Calculated properties

When glassy C88H12 (ρ = 3.004 g/cm³) is calculated with r2SCAN+rVV10 (remark: a learned potential made the glass), the Young's modulus is 668.191 GPa, the mean coordination is 3.706, the mean bond length is 1.513 Å, the formation energy is 0.512 eV/atom and the pressure is 16.136 GPa.
We ran r2SCAN+rVV10 on glassy Si42C34N24 (ρ = 2.856 g/cm³) (remark: a learned potential made the glass) and found that its Young's modulus is 264.234 GPa, its mean coordination is 3.610, its mean bond length is 1.804 Å, its formation energy is -0.209 eV/atom and its pressure is -1.210 GPa.
We ran r2SCAN+rVV10 on glassy C94H6 (ρ = 2.896 g/cm³) (remark: a learned potential made the glass) and found that its Young's modulus is 598.275 GPa, its mean coordination is 3.602, its mean bond length is 1.513 Å, its formation energy is 0.573 eV/atom and its pressure is 6.420 GPa.
When glassy Si55H45 (ρ = 2.042 g/cm³) is calculated with r2SCAN+rVV10 (remark: a learned potential made the glass), the Young's modulus is 71.884 GPa, the mean coordination is 4.008, the mean bond length is 2.316 Å, the formation energy is 0.200 eV/atom and the pressure is 5.511 GPa.
We ran r2SCAN+rVV10 on glassy H50Si50 (ρ = 1.691 g/cm³) (remark: a learned potential made the glass) and found that its Young's modulus is 38.798 GPa, its mean coordination is 3.985, its mean bond length is 2.341 Å, its formation energy is 0.143 eV/atom and its pressure is 0.920 GPa.
When glassy C63H18Si13N6 (ρ = 2.643 g/cm³) is calculated with r2SCAN+rVV10 (remark: a learned potential made the glass), the Young's modulus is 285.756 GPa, the mean coordination is 3.522, the mean bond length is 1.615 Å, the formation energy is 0.259 eV/atom and the pressure is 10.280 GPa.
We ran r2SCAN+rVV10 on glassy H38C31Si31 (ρ = 1.929 g/cm³) (remark: a learned potential made the glass) and found that its Young's modulus is 98.237 GPa, its mean bond length is 1.899 Å, its formation energy is 0.008 eV/atom and its pressure is -2.241 GPa.